Calculations on monoclinic Na<sub>2</sub>BeB<sub>2</sub>O<sub>5</sub> (C2/c) with an optimally tuned hybrid yield a calculated band gap of 9.0 eV.

Calculations on tetragonal Ti<sub>5</sub>In<sub>2</sub>Sb (I4/mmm) with r2SCAN meta-GGA yield a density of 6.70 g/cm³, an energy above competing phases of 8 meV/atom, a cohesive energy of 4.19 eV/atom and a states at Fermi level of 0.80 per eV per atom.

With HSE06 hybrid DFT, we obtain for TbAgSe2 (I41md) (remark: 4f levels left out) a calculated least direct gap of 2.54 eV.

Calculations on a (110) slab of orthorhombic MgFeGaO<sub>4</sub> (Imma) (slab: large) with the study of adsorption in HSE06+D4 (starting from r²SCAN's structures) yield an adsorption energy of OH by HSE06+D4 of -0.09 eV.